First-principles data

optPBE-vdW gives a (110) film of Ca5PdAu4 (about 8 Å thick, with Cu for the outermost Au) a work function of 3.03 eV.
r2SCAN+rVV10 predicts that a vanadium-on-Si substitution in wurtzite-derived BeN2Si (1 in 8) (remark: doubtful: it includes the strain energy of another functional's geometry) has a ΔE_sub of 2.15 eV.
HSE06 gives a (110)-cut slab of GaNi2Zr (about 8 Å thick, with In for the outermost Ga) a work function of 3.87 eV.
PBEsol predicts that a (001)-oriented surface of orthorhombic BaMgO2 (space group Pnma, #62) (6.0 Å film) has an ionization potential of 4.85 eV.
r2SCAN+D3(BJ) predicts that a freestanding sheet of trigonal InSiTe3 (space group P-31m, #162) (2 layers) has a cleavage energy E_cl of 0.28 J/m².
r²SCAN gives monoclinic La4Pd3PtSi4 (space group C2, #5) a mean atomic volume of 22.4 Å^3/atom.
EV93 predicts that the (100) surface of BiAs3Se6 (space group P21/m) (21.9 Å film) has an E_vac − E_CBM of 4.32 eV.
HSE06 predicts that a neutral Au monovacancy in tetragonal AuCu2Pd5 (space group I4/mmm, #139) (32-atom cell) has a density of states within about 0.4 eV of the Fermi energy of 0.535 states/eV per atom.
r²SCAN predicts that MgCd2STe2 (space group P3m1) has a ΔE_f of -0.78 eV atom⁻¹.
r2SCAN+rVV10 gives a freestanding sheet of monoclinic ordered WSe1.5Te0.5 (space group Pm, #6) (1 layer) (remark: doubtful) an ionization potential of 5.29 eV.
r²SCAN gives a Nb-on-Si substitution in monoclinic SiTe2 (space group C2/c, #15) (1 in 12) a total spin magnetic moment of the cell of 1 Bohr magnetons and a max. atomic spin moment m_s of 0.760 Bohr magnetons.
PET-OMat-S (machine-learned potential) predicts that a neutral Cl vacancy in H6CoN2Cl2 (space group Imma) (44-atom cell, from the pure elements) has a defect formation energy of 2.39 eV.